Simulation summary

compound	space group	system	functional	remark	result
hydroxylated α-cristobalite SiO2(101) (single silanols, 4.9 OH/nm²)	-	O atom (in C4H10AlO4; bonded to O and Al) of the adsorbed product of the step O-AlMe(OiPr)* + O3 → O-Al(OiPr)(OOOMe)* (earlier: AlMe2(OiPr) monomer binds at O-H and loses Me as CH4), coverage 0.61 per nm²	r2SCAN+rVV10	the product may have lower forms	r(O-O) 1.41 Å; O-Al bond distance 1.79 Å; vertical distance above the highest heavy atom of the adsorbate-free surface 2.3 Å
sapphire (Al2O3)	-	native O interstitial complexed with a native O interstitial, charge 0, C2 symmetry	PBEsol at r2SCAN's lattice	the structure may be metastable in r2SCAN	bond length O-O (the 2nd shortest at the defect) 1.377 Å; minimum O-O bond distance at the defect site 1.376 Å
baddeleyite-type HfO2	-	native O interstitial complexed with substitutional Sn on the Hf site, charge +1, C1 symmetry	HSE06 at r2SCAN's lattice	-	bond length r(O–O) in the defect center 1.351 Å
beta-Ga2O3	C2/m, monoclinic	native O interstitial complexed with substitutional Zr on the Ga site, charge +1, at a 6-fold site of Ga and a 3-fold site of O, C1 symmetry	r²SCAN	the structure may be metastable in r2SCAN	O–O bond length at the defect (80-site supercell, single k-point) 1.522 Å; net spin magnetic moment 0 Bohr magnetons
clean a-InGaZnO4 slab	-	O atom (bonded to O, In and Zn of the surface) of adsorbed atomic O, coverage 0.86 per nm²	r2SCAN+rVV10	one small patch, and a learned potential made the glass; a bond of the surface opens	oxygen–oxygen bond length to the surface 1.49 Å; bond length between adsorbate O and surface In 2.05 Å; bond length between adsorbate O and surface Zn 2.13 Å; vertical distance above the highest heavy atom of the adsorbate-free surface -2.5 Å
bixbyite In2O3	Ia-3	interstitial O, charge 0, C1 symmetry	r²SCAN	-	bond length r(O–O) in the defect center 1.492 Å; net spin magnetic moment 0 Bohr magnetons
Ru(0001), with a quarter layer of O in hcp hollows (2×2)	-	O atom (bonded to O, and to Ru of the surface) of intact adsorbed O2, coverage 0.99 per nm²	r2SCAN+rVV10	at best metastable, as a reacted form is lower	r(O-O) 1.44 Å; bond length between adsorbate O and surface Ru 1.97 Å; vertical distance above the highest heavy atom of the adsorbate-free surface 0.7 Å